Calculated properties

H2O-based thermal ALD of ruthenium from [Ru(acac)2(CO)2] on Ru(10-15), doses: 10 Pa for 2 s then 100 Pa for 10 s, with 5 s purges, acac: acetylacetonate by a mean-field microkinetic model on RPBE//rev-vdW-DF2 (worse than guessing on published processes) (remark: this model missed its lab check; every site acts as a step edge in the model; the model has no sink for the precursor's carbon, so any that stays limits growth; no growth of Ru; that may be false, as this functional puts deposition too far uphill) => net GPC (Ru, 400 °C) 0.12 atoms/nm²